{"compound": "MnTiCa2O6", "space_group": "P4/mmm, tetragonal", "method": "DFT (LDA)", "remark": "not the ground state; doubtful", "density of states N(E) averaged over approximately E_F ± 0.2 eV [states/eV per atom]": 0.114, "spin polarization P close to the Fermi level [%]": 95.13}
{"compound": "ordered W0.5Mo0.5", "space_group": "Cmmm, orthorhombic", "system": "[100], [001] shear strain component = +4.5%", "method": "r²SCAN+SOC", "density of states N(E) averaged over approximately E_F ± 0.2 eV [states/eV per atom]": 0.462}
{"compound": "B11 AgTi", "space_group": "P4/nmm, tetragonal", "system": "3 GPa", "method": "DFT (PBEsol)", "remark": "doubtful", "density of states N(E) averaged over approximately E_F ± 0.2 eV [states/eV per atom]": 0.496, "average electron speed at the Fermi level [10⁵ m/s]": 3.580}
{"compound": "AgPtMo2", "space_group": "Pmm2, orthorhombic", "system": "uniaxially strained by +2% along [001], zero transverse strain", "method": "DFT (PBE)", "density of states N(E) averaged over approximately E_F ± 0.2 eV [states/eV per atom]": 0.636, "average electron speed at the Fermi level [10⁵ m/s]": 3.655, "total energy per atom referenced to zero strain [meV atom⁻¹]": 6.257, "uniaxial stress (tension positive) [GPa]": 6.239}
{"compound": "HgGeNP", "space_group": "P-6m2, hexagonal", "method": "rev-vdW-DF2", "remark": "doubtful: the k-mesh, or the interpolation on it, may be too coarse", "density of states N(E) averaged over approximately E_F ± 0.2 eV [states/eV per atom]": 0.865, "average electron speed at the Fermi level [10⁵ m/s]": 3.173}
{"compound": "PdAuAgIn", "space_group": "F-43m", "system": "-1.5% biaxial strain in the (111) plane", "method": "LDA (VWN)", "density of states N(E) averaged over approximately E_F ± 0.2 eV [states/eV per atom]": 0.308, "average electron speed at the Fermi level [10⁵ m/s]": 11.83}
{"compound": "ordered W0.5Mo0.5N", "space_group": "P-6m2, hexagonal", "method": "LAK", "density of states N(E) averaged over approximately E_F ± 0.2 eV [states/eV per atom]": 0.437}
{"compound": "Ni3PdSi4", "space_group": "Pm, monoclinic", "system": "ε_biax = +1.5% in the (001) plane, all other strains zero", "method": "DFT (PBEsol)", "density of states N(E) averaged over approximately E_F ± 0.2 eV [states/eV per atom]": 0.266, "total energy per atom referenced to zero strain [meV atom⁻¹]": 6.860, "average in-plane stress (tensile positive) [GPa]": 5.960}
{"compound": "Sc3BPb", "space_group": "Pm-3m, cubic", "method": "DFT (LDA)", "density of states N(E) averaged over approximately E_F ± 0.2 eV [states/eV per atom]": 0.279, "Voigt–Reuss–Hill shear modulus [GPa]": 74.22, "Hill-averaged Young's modulus [GPa]": 174.3, "C11 [GPa]": 209.6, "C12 [GPa]": 29.11, "C44 [GPa]": 65.10}
{"compound": "delta′-NbN", "space_group": "P6_3/mmc, hexagonal", "method": "DFT (PBE)", "density of states N(E) averaged over approximately E_F ± 0.2 eV [states/eV per atom]": 0.207}
{"compound": "CrTiPb2O6", "space_group": "P4/mmm, tetragonal", "method": "WC", "density of states N(E) averaged over approximately E_F ± 0.2 eV [states/eV per atom]": 0.299, "spin polarization P close to the Fermi level [%]": 99.98, "max. atomic spin moment m_s [μ_B]": 1.859}
{"compound": "ordered TaAs0.5P0.5", "space_group": "P-6m2, hexagonal", "system": "+2% uniaxial strain parallel to [11-20]", "method": "DFT (PBE)", "density of states N(E) averaged over approximately E_F ± 0.2 eV [states/eV per atom]": 0.160}